Calculated properties

DFT-LDA gives orthorhombic OPbZr<sub>3</sub> [No. 63] a theoretical band gap of 0.0 eV.

HSE06+D3(BJ) gives HfO3 [Cmcm] (+1% biaxial strain in the (010) plane, other dimensions held) a theoretical band gap of 5.3 eV.

WC gives orthorhombic Al<sub>6</sub>IrNi<sub>3</sub>Pt<sub>2</sub> [No. 38] a theoretical band gap of 0.0 eV.

DFT (PBEsol) predicts that MgMoN2 [P63/mmc] (+1% uniaxial strain along [11-20]) has a theoretical band gap of 0.7 eV.